{"compound": "Mg2Rh5Si3", "space_group": "Cmc21", "method": "DFT (r2SCAN)", "plasma frequency [eV]": 2.78, "Fermi velocity vF (rms) [×10⁵ m/s]": 3.12, "ρ·λ [×10⁻¹⁶ Ω m²]": 22.6, "minimum plasma frequency [eV]": 2.24, "maximum plasma energy ħω_p [eV]": 3.06, "resistivity × MFP along the best axis [×10⁻¹⁶ Ω m²]": 18.6}
{"compound": "RbLi2RuCl8", "space_group": "P-1", "method": "r2SCAN+rVV10", "magnetic moment per atom [μB per atom]": 0.00}
{"compound": "La6GeSe4", "space_group": "Cmcm", "method": "r2SCAN+rVV10", "magnetic moment per atom [μB per atom]": 0.16}
{"compound": "BaIn2(P2O7)2", "space_group": "C2/c", "method": "r2SCAN shifted to the HSE06 gap", "direct optical absorption onset E_onset at 1 μm⁻¹ [eV]": 6.90, "computed blueshift of the absorption onset from the bandgap [eV]": 0.70, "direct optical absorption onset E_onset at 10 μm⁻¹ [eV]": 7.58, "direct absorption coefficient at 589 nm [per μm]": 0.00, "ideal solar cell efficiency for a 0.5 μm thick absorber with direct absorption only [%]": 0.0}
{"compound": "C9H16O", "space_group": "P31", "method": "r2SCAN+rVV10", "band gap pressure coefficient [meV/GPa]": 303, "computed slope of Eg versus the natural logarithm of volume [eV]": -3.38, "computed slope of the minimum direct gap vs. ln(V/V0) [eV]": -3.49, "incompressibility K [GPa]": 11.2}
{"compound": "YMg4Zn2", "space_group": "P42/mnm", "method": "DFT (r2SCAN)", "number of 4d electrons per yttrium atom in filled states": 2.6, "band center ε_4d − EF of occupied Y states [eV]": -1.48, "number of 3d electrons per zinc atom in filled states": 10, "band center ε_3d − EF of occupied Zn states [eV]": -7.41}
{"compound": "YbAuSn", "space_group": "Imm2", "method": "DFT (r2SCAN)", "elastic tensor component C44 [GPa]": 37.3, "elastic tensor component C55 [GPa]": 37.7, "elastic tensor component C66 [GPa]": 37.6}
{"compound": "BaNiCuSb2", "space_group": "I-4m2", "method": "DFT (r2SCAN)", "heat of formation [eV per atom]": -0.54}
{"compound": "SrCa2Ni", "space_group": "C2/m", "method": "DFT (r2SCAN)", "elastic tensor component C11 [GPa]": 38.1, "elastic tensor component C12 [GPa]": 17.8, "elastic tensor component C13 [GPa]": 9.3, "elastic tensor component C22 [GPa]": 39.0, "elastic tensor component C23 [GPa]": 16.1, "elastic tensor component C33 [GPa]": 29.5}
{"compound": "Ti6ZnGa", "space_group": "P4/mmm", "method": "DFT (r2SCAN)", "mean atomic volume [Å^3/atom]": 16.2}
{"compound": "LaNi3Ga4", "space_group": "P4/mmm", "method": "DFT (r2SCAN)", "number of 5d electrons per lanthanum atom in filled states": 2.3, "band center ε_5d − EF of occupied La states [eV]": -2.49, "number of 4f electrons per lanthanum atom in filled states": 0.2, "band center ε_4f − EF of occupied La states [eV]": -1.63, "number of 3d electrons per nickel atom in filled states": 8.9, "band center ε_3d − EF of occupied Ni states [eV]": -1.92}
{"compound": "Lu3RuO7", "space_group": "Amm2", "method": "DFT (r2SCAN)", "ratio of bulk to shear moduli (K/G)": 1.75, "speed of sound (longitudinal) [km s⁻¹]": 5.38, "transverse speed of sound [km s⁻¹]": 3.07, "average elastic wave velocity vm [km s⁻¹]": 3.41, "Debye characteristic temperature [K]": 440, "minimum phonon thermal conductivity [W/(m·K)]": 1.2}